compound, symmetry, functional, "ΔEg (smallest vertical gap minus band gap, HSE06 with SOC) [eV]", Eg(HSE06) − Eg(HSE06+SOC) [eV]
Ga4Sb3As, P-43m, HSE06 with spin-orbit coupling, 0.24, 0.22
SbAsTe2Se, R3m, HSE06 with spin-orbit coupling, 0.00, 0.34